At the r2SCAN level, Pd2AuBi [P4/mmm] shows an absolute value of the nuclear quadrupole coupling constant of bismuth of 91.0 MHz and a highest pure quadrupole resonance frequency of bismuth of 15.2 MHz. According to r2SCAN+rVV10, AgBiO2 [P21/m] has a me* of 0.51 m_e.